ZnSnP<sub>14</sub> in Pnma, n-type conduction by r2SCAN + spin-orbit coupling → 600 K Seebeck coefficient when doped to 1e+18 carriers per cubic centimeter -692 μV/K, 600 K Seebeck coefficient when doped to 1e+19 carriers per cubic centimeter -493 μV/K, 600 K Seebeck coefficient when doped to 1e+20 carriers per cubic centimeter -296 μV/K, 600 K Seebeck coefficient when doped to 1e+21 carriers per cubic centimeter -113 μV/K